[HSE06 with 35% exact exchange] Ag2Pd3Se4 (space group #14), share: 35: HSE06 gap at a Fock exchange fraction of 35% = 0.39 eV